First-principles data

The (100) face of rutile VO2 (4.6 Å film) was studied in PBE, where its avg. NN distance rNN equals 1.799 Å, its slab thickness between the outermost nuclei equals 4.183 Å and its closest atom–atom distance equals 1.795 Å.
Within PBEsol, the (001) face of orthorhombic MoGe2 (8.5 Å film) is found to have an avg. NN distance rNN of 2.568 Å, a slab thickness between the outermost nuclei of 6.927 Å and a closest atom–atom distance of 2.513 Å.
Within PBE, the (11-20) face of Cd2BaCTe [P3m1, no. 156] (8.8 Å film) is found to have an avg. NN distance rNN of 2.444 Å, a slab thickness between the outermost nuclei of 8.630 Å and a closest atom–atom distance of 2.177 Å.
Within LDA, the (11-20) face of V2CO [R-3m, no. 166] (7.3 Å film) is found to have an avg. NN distance rNN of 1.950 Å, a slab thickness between the outermost nuclei of 6.088 Å and a closest atom–atom distance of 1.902 Å.
Within PBEsol, the (001) face of CsSbO2 [C2/c, no. 15] (9.4 Å film) is found to have an avg. NN distance rNN of 2.204 Å, a slab thickness between the outermost nuclei of 7.609 Å and a closest atom–atom distance of 1.899 Å.
The (10-10) surface of HgS [P63mc] (3.6 Å film) was studied in PBEsol, where its avg. NN distance rNN equals 2.355 Å, its slab thickness between the outermost nuclei equals 3.655 Å and its closest atom–atom distance equals 2.281 Å.
Within PBEsol, the (100) face of ordered Ge0.5Si0.5O2 [Pmn2_1, no. 31] (8.4 Å film) is found to have an avg. NN distance rNN of 1.753 Å, a slab thickness between the outermost nuclei of 7.545 Å and a closest atom–atom distance of 1.659 Å.
The (0001) face of Ru3Fe [P6_3/mmc, no. 194] (4.2 Å film) was studied in PBEsol (remark: doubtful), where its avg. NN distance rNN equals 2.414 Å, its slab thickness between the outermost nuclei equals 1.970 Å and its closest atom–atom distance equals 2.414 Å.
A 2D form of MoTaS2Se2 [Pm, no. 6] (2 layers) was studied in PBE+D3(BJ), where its avg. NN distance rNN equals 2.472 Å, its thickness t measured between outermost atomic centres equals 9.461 Å and its average interlayer spacing equals 6.084 Å.
The (10-10) face of CV2 [P-3m1, no. 164] (5.0 Å film) was studied in PBEsol, where its avg. NN distance rNN equals 1.966 Å, its slab thickness between the outermost nuclei equals 3.593 Å and its closest atom–atom distance equals 1.940 Å.
The (0001) face of SnO2 [P3_221, no. 154] (6.3 Å film) was studied in r2SCAN, where its avg. NN distance rNN equals 1.974 Å, its slab thickness between the outermost nuclei equals 3.184 Å and its closest atom–atom distance equals 1.923 Å.
The (100) surface of CoNiSi4 [Pmmn] (5.7 Å film) was studied in PBEsol, where its avg. NN distance rNN equals 2.293 Å, its slab thickness between the outermost nuclei equals 3.857 Å and its closest atom–atom distance equals 2.277 Å.
Within PBEsol, the (110) face of AlGaAu [P4mm, no. 99] (8.6 Å film) is found to have an avg. NN distance rNN of 2.602 Å, a slab thickness between the outermost nuclei of 6.807 Å and a closest atom–atom distance of 2.540 Å.
A sheet of NbSe2 [P63/mmc] (3 layers) was studied in PBE+D3(BJ), where its avg. NN distance rNN equals 2.595 Å, its thickness t measured between outermost atomic centres equals 15.54 Å and its average interlayer spacing equals 6.077 Å.
Within PBE, the (100) face of Mo2Nb [Fmmm, no. 69] (6.4 Å film) is found to have an avg. NN distance rNN of 2.614 Å and a slab thickness between the outermost nuclei of 4.856 Å.
The (110) surface of Na2HgO2 [I4/mmm] (7.4 Å film) was studied in PBE, where its avg. NN distance rNN equals 2.144 Å, its slab thickness between the outermost nuclei equals 5.101 Å and its closest atom–atom distance equals 2.008 Å.
Within PBEsol, the (001) surface of B20 CoSi [P213] (8.8 Å film) is found to have an avg. NN distance rNN of 2.289 Å, a slab thickness between the outermost nuclei of 7.280 Å and a closest atom–atom distance of 2.267 Å.
Within PBEsol, the (010) face of Ni2Pd3PtSi3 [Amm2, no. 38] (10.6 Å film) is found to have an avg. NN distance rNN of 2.335 Å, a slab thickness between the outermost nuclei of 9.370 Å and a closest atom–atom distance of 2.272 Å.
The (11-20) face of GaInBAs3 [P3m1, no. 156] (7.9 Å film) was studied in PBE, where its avg. NN distance rNN equals 2.292 Å, its slab thickness between the outermost nuclei equals 6.960 Å and its closest atom–atom distance equals 2.043 Å.
Within PBEsol, the (010) face of NiPtGeSi [Pmc2_1, no. 26] (11.8 Å film) is found to have an avg. NN distance rNN of 2.350 Å, a slab thickness between the outermost nuclei of 10.48 Å and a closest atom–atom distance of 2.307 Å.
Within PBE, the (11-20) face of Ga3CuCo [P3m1, no. 156] (8.2 Å film) is found to have an avg. NN distance rNN of 2.429 Å, a slab thickness between the outermost nuclei of 6.447 Å and a closest atom–atom distance of 2.360 Å.
Within PBEsol, the (100) face of D022 Ni3V (5.2 Å film) is found to have an avg. NN distance rNN of 2.410 Å, a slab thickness between the outermost nuclei of 3.386 Å and a closest atom–atom distance of 2.402 Å.
Within PBEsol, the (010) surface of Sc3AlN4 [C2/m] (7.7 Å film) is found to have an avg. NN distance rNN of 2.034 Å, a slab thickness between the outermost nuclei of 6.114 Å and a closest atom–atom distance of 1.879 Å.
The (11-20) face of δ-WN (8.6 Å film) was studied in PBE, where its avg. NN distance rNN equals 2.140 Å, its slab thickness between the outermost nuclei equals 7.050 Å and its closest atom–atom distance equals 2.099 Å.
Within PBE, the (11-20) surface of CdZnSeTe [R3m] (8.8 Å film) is found to have an avg. NN distance rNN of 2.539 Å, a slab thickness between the outermost nuclei of 6.982 Å and a closest atom–atom distance of 2.413 Å.
A 2D form of ZrSSe [P3m1, no. 156] (2 layers) was studied in PBE+D3(BJ), where its avg. NN distance rNN equals 2.601 Å, its thickness t measured between outermost atomic centres equals 8.964 Å and its average interlayer spacing equals 5.910 Å.
Within PBE, a slab cut parallel to the (100) plane of Al3Ti (about 10 Å thick, with Ga for the outermost Al) is found to have an avg. NN distance rNN of 2.720 Å, a thickness t measured between outermost atomic centres of 7.773 Å and a nearest-neighbour separation between a substitutional atom and the host film of 2.705 Å.
A slab cut parallel to the (0001) plane of Al (about 7 Å thick, with Co for the outermost Al) was studied in PBEsol, where its avg. NN distance rNN equals 2.421 Å, its thickness t measured between outermost atomic centres equals 3.580 Å and its nearest-neighbour separation between a substitutional atom and the host film equals 2.421 Å.
The (0001) face of trigonal Te (4.0 Å film) was studied in PBEsol, where its avg. NN distance rNN equals 2.588 Å, its slab thickness between the outermost nuclei equals 1.572 Å and its closest atom–atom distance equals 2.588 Å.
Within r2SCAN, the (111) surface of vacancy-ordered double perovskite Cs2TeCl6 [Fm-3m] (18.1 Å film) is found to have an avg. NN distance rNN of 2.808 Å, a slab thickness between the outermost nuclei of 15.14 Å and a closest atom–atom distance of 2.547 Å.
Within r2SCAN, the (001) surface of rock-salt AlAs [Fm-3m] (5.2 Å film) is found to have an avg. NN distance rNN of 2.513 Å, a slab thickness between the outermost nuclei of 3.114 Å and a closest atom–atom distance of 2.513 Å.
Within PBE, the (100) surface of NbTiO4 [I-4m2] (5.9 Å film) is found to have an avg. NN distance rNN of 1.910 Å, a slab thickness between the outermost nuclei of 4.835 Å and a closest atom–atom distance of 1.809 Å.